DFT results

* ordered W₀.₅Mo₀.₅ (R3, #146), neutral tungsten on the molybdenum site (14-fold site), 32-atom cell, Mo-rich: DFT-r2SCAN energy of formation -0.19 eV
* CaPd₂Ag₄ (I4/mmm, #139), neutral vacancy on the silver sublattice, 28-atom cell, from the pure elements: MACE-MPA-0 (machine-learned potential) energy of formation 0.49 eV
* Sr₂Bi₂O₂Te₃ (C2/m, #12), neutral vacancy on the oxygen sublattice, 27-atom cell, from the pure elements: DFT-PBEsol energy of formation 3.63 eV
* AuAg₂ (I4/mmm, #139), neutral silver on the gold site, 27-atom cell, Au-rich: DFT-r2SCAN energy of formation 0.17 eV
* AuCr₄GaS₈ (F-43m, #216), neutral vacancy on the sulfur sublattice (next to 1 Au and 3 Cr), 28-atom cell, from the pure elements: r²SCAN+rVV10 (remark: not the ground state) energy of formation 3.36 eV
* HfSn₃S₆Se₂ (P3m1, #156), neutral vacancy on the sulfur sublattice (site 2 of 6), 36-atom cell, from the pure elements: HSE06+D3(BJ) (remark: doubtful: it includes the strain energy of another functional's geometry) energy of formation 1.94 eV
* Pd₂Au₈Al (P-1, #2), neutral vacancy on the gold sublattice (site 1 of 4), 33-atom cell, from the pure elements: DFT-r2SCAN energy of formation 0.70 eV
* Zr₂SnSiTe₂ (P-4m2, #115), neutral vacancy on the zirconium sublattice, 24-atom cell, from the pure elements: N12 energy of formation 2.99 eV
* InGa₂As₂Sb (Cm, #8), neutral vacancy on the indium sublattice, 36-atom cell, from the pure elements: DFT-r2SCAN energy of formation 3.44 eV
* Cs₂Na₃LiAs₂ (Pm, #6), neutral vacancy on the cesium sublattice (site 2 of 2), 32-atom cell, from the pure elements: DFT-r2SCAN energy of formation 1.63 eV
* ZrAg₂In (Fm-3m, #225), neutral vacancy on the indium sublattice, 32-atom cell, from the pure elements: r²SCAN+SOC (remark: doubtful) energy of formation 1.75 eV
* Cs₂SnBr₄I₂ (I4/mmm, #139), neutral iodine on the bromine site, 36-atom cell, from the pure elements: r²SCAN+D3(BJ)+SOC (remark: doubtful: it includes the strain energy of another functional's geometry) energy of formation 0.47 eV
* Ag₂Cu₂Al₃ (R3m, #160), neutral vacancy on the aluminum sublattice (next to 6 Al and 6 Cu), 28-atom cell, from the pure elements: DFT-r2SCAN energy of formation 1.57 eV
* TaSe₄ (C2/c, #15), neutral selenium on the tantalum site, 30-atom cell, Se-rich: DFT-HSE06 (remark: doubtful: it includes the strain energy of another functional's geometry) energy of formation 2.73 eV
* Au₇GaSn₂Sb₂ (I4/mmm, #139), neutral tin on the gold site (12-fold site), 24-atom cell, from the pure elements: DFT-r2SCAN energy of formation 0.96 eV
* Pt3CuAl2 (P4/mmm), neutral Cu vacancy, 24-atom cell, from the pure elements: DFT-r2SCAN energy of formation 0.83 eV
* Al7P2As3Sb2 (R3m), neutral Al interstitial, 56-atom cell, from the pure elements: DFT-r2SCAN energy of formation 3.36 eV
* Y4Au3Al (Pmm2), neutral Y vacancy (next to 4 Al and 3 Au), 32-atom cell, from the pure elements: DFT-HSE06 (remark: doubtful: it includes the strain energy of another functional's geometry) energy of formation 2.62 eV
* Sr₂IrCu₃Ga₄ (P-4m2, #115), neutral vacancy on the copper sublattice (4-fold site), 30-atom cell, from the pure elements: DFT (LDA) (remark: doubtful: it includes the strain energy of another functional's geometry) energy of formation 0.69 eV
* Sr₂OsO₆ (P-3, #147), neutral vacancy on the strontium sublattice, 27-atom cell, from the pure elements: TM (remark: doubtful: it includes the strain energy of another functional's geometry) energy of formation 7.71 eV
* TiMnO₄ (Cccm, #66), neutral vacancy on the oxygen sublattice (next to 1 Mn and 2 Ti), 36-atom cell, from the pure elements: DFT-r2SCAN energy of formation 3.51 eV
* Ti5Te8 (C2/m), neutral Ti vacancy (8-fold site), 26-atom cell, Te-rich: r²SCAN+SOC (remark: doubtful: it includes the strain energy of another functional's geometry) energy of formation -1.00 eV
* YNi₄Al (Cmmm, #65), neutral aluminum on the yttrium site, 36-atom cell, from the pure elements: PET-OMAD-S (machine-learned potential) energy of formation 1.58 eV
* PdAu₂Zn₂ (R-3m, #166), neutral gold on the zinc site, 35-atom cell, from the pure elements: DFT-r2SCAN energy of formation 0.76 eV
* Rb₂Co₂NiS₄ (Fmmm, #69), neutral nickel on the cobalt site, 36-atom cell, from the pure elements: DFT-r2SCAN energy of formation -0.21 eV
* MoCrC (P3m1, #156), neutral chromium interstitial, 27-atom cell, from the pure elements: DFT (LDA) (remark: doubtful: it includes the strain energy of another functional's geometry) energy of formation 3.75 eV
* PbSi2C3 (P3m1), neutral C vacancy (site 3 of 6), 36-atom cell, from the pure elements: DFT-PBEsol (remark: doubtful) energy of formation -1.23 eV
* Cd₂HgZnTe₄ (Pmm2, #25), neutral vacancy on the zinc sublattice, 32-atom cell, from the pure elements: DFT (LDA) (remark: doubtful: it includes the strain energy of another functional's geometry) energy of formation 2.10 eV
* Ba3Nb2TiO9 (P-3m1), neutral Nb vacancy, 30-atom cell, from the pure elements: DFT-r2SCAN energy of formation 5.85 eV
* V₃Co₁₃ (Amm2, #38), neutral vacancy on the cobalt sublattice (site 6 of 7), 32-atom cell, V-rich: BEEF-vdW (remark: doubtful: it includes the strain energy of another functional's geometry) energy of formation 1.58 eV
* TaWMo₄P₆ (P1, #1), neutral vacancy on the molybdenum sublattice (site 2 of 4), 36-atom cell, from the pure elements: DFT-HSE06 (remark: doubtful: it includes the strain energy of another functional's geometry) energy of formation 2.22 eV
* Rh₂AsBi (P2₁/c, #14), neutral vacancy on the arsenic sublattice, 32-atom cell, from the pure elements: PET-OMat-S (machine-learned potential) energy of formation 2.51 eV